Simulation summary

We ran r2SCAN meta-GGA on S substituting for Si at the (131) twin boundary in C54 TiSi2 (substituting for Si 0.5 Å from the boundary plane, one solute atom per 0.73 nm², with a the shortest axis and c the longest) (remark: not checked against measurements) and found that its ΔE_seg from a substitutional site in bulk TiSi₂ (negative = attractive) is -0.05 eV.